Calculated properties

bixbyite In2O3, indium–oxygen divacancy, charge 0, spin 1/2, on the In site with 6 O at a mean 2.19 Å, about C1 symmetry, nucleus: O with 3 In at 2.11 to 2.13 Å, 2.99 Å from the atom with the most spin / HSE06 (remark: this charge is never the stable one) / Fermi contact hyperfine coupling a_iso of ¹⁷O: -5.01 MHz / oxygen-17 anisotropic hyperfine constant b, defined by A∥ = a + 2b: -4.69 MHz / ¹⁷O NQCC: 3.41 MHz / quadrupolar asymmetry parameter η_Q: 0.13 / Voronoi atomic spin population ρ: 0.024 electrons / s-orbital spin population in the atom's PAW sphere: 0.001 electrons
corundum (Al2O3), H interstitial defect, M_tot = 1 μ_B at q = 0, M_tot = 0 μ_B at q = -1 / HSE06 + one-dimensional multiphonon theory (remark: one charge is never the lowest (negative U); other routes probably dominate; such values missed their lab check badly, and real capture can be far faster) / direct NMP hole capture cross section, 300 K, charge state -1: 1.1e-24 cm² / direct NMP hole capture cross section, 450 K, charge state -1: 4.2e-24 cm² / nonradiative hole capture coefficient at 300 K, direct multiphonon emission, for a centre initially in charge state -1: 8.5e-18 cm³/s
gas-phase dissociation SiF4(thf) → SiF3(thf) + F, thf: tetrahydrofuran / r2SCAN-D4//ωB97X-D3(BJ) (remark: not checked against measurements) / 0 K bond dissociation energy: 6.70 eV
layer of atomic H on the Ir(111) surface, θ_H = 15.5 atoms/nm² / r2SCAN+rVV10 on rescaled rev-vdW-DF2 geometries (remark: the same calculation in rev-vdW-DF2 missed its lab check on pure metals) / mean adsorption energy per H atom (H taken from gaseous ½ H2, negative if exothermic): -0.46 eV
CH3N(CH3)CH2C(CH3)(O)O* + O* → CH3N(CH3)CHC(CH3)(O)O* + OH* step on the (111) surface of Cu / RPBE//rev-vdW-DF2 / activation barrier with respect to the separately adsorbed reactants: 0.80 eV
β-Si3N4(0001) with 6.0 NH2 and 6.0 NH per nm², reaction N-InMe2* + NH3 + NH3 → N-InMe(NH2)* + CH4 + NH3 (co-reactant's ligand exchange; following N-H* + InMe3 → N-InMe2* + CH4; the grafted In is bonded to one N and two NH2 of the surface), 1.50 nm² cell / r2SCAN+rVV10 (remark: this method missed its lab check on barriers) / forward reaction barrier from the adsorbed state: 1.34 eV / ΔE_TS with reactants at infinite separation as reference: 0.56 eV / reverse reaction barrier relative to the adsorbed product state: 1.82 eV
amorphous InGaZnO4 of low density (5.53 g/cm³), O atom (bonded to 2 In and 2 Ga; to 1 In and 2 Ga without the defect; 2.83 Å from the defect) at interstitial H (charge -1; as a hydroxyl; nearest metals Ga at 2.4 Å, Ga at 2.5 Å, Zn at 2.5 Å, Zn at 2.7 Å and In at 2.9 Å) / r²SCAN (remark: not checked against measurements; a learned potential made the glass; metals trap two of the electrons, and in HSE06 such forms are almost never as stable as charge +1; includes a lasting rearrangement of the glass; without the cell's charged background, about 0.2 eV higher per unit of positive charge; with the core hole its sign may differ) / ΔE_B(O 1s, initial state) with respect to the pristine-film O average: 0.37 eV / ΔE_B(O 1s, initial state) with respect to the same site in the defect-free cell: -0.19 eV
hydroxylated rutile SnO2(110), with 4.7 terminal OH and 4.7 bridging OH per nm², after adsorbing 6.2 HF per nm², removal of one surface atom as SnF4(g), 1.29 nm² cell / RPBE//r2SCAN+rVV10 (remark: not checked against measurements; an upper bound; sensitive to the slab's thickness) / ΔE_rem (minimum over sites found, any ligands supplied by the surface): 3.45 eV